DFT results

LDA run on mercury telluride (space group F-43m, cubic), (110) face, 7.1 Å slab finished: ionization potential = 4.97 eV [observed: HgTe (F-43m): ionisation energy = 5.5 eV (photoelectric threshold)]